Computed values

HSE06 on r²SCAN geometries predicts that the 84 O atoms in a-GaZnO (Ga:Zn = 1:2) (non-defective cell, melt-quench realization 6) (remark: such values missed their lab check; a learned potential made the glass) has a mean absolute ¹⁷O quadrupolar coupling constant C_Q over all sites of 3.77 MHz, a mean absolute ¹⁷O quadrupolar coupling constant C_Q over the 42 sites coordinated by 3 metal atoms of 4.85 MHz and a mean absolute ¹⁷O quadrupolar coupling constant C_Q over the 42 sites coordinated by 4 metal atoms of 2.69 MHz.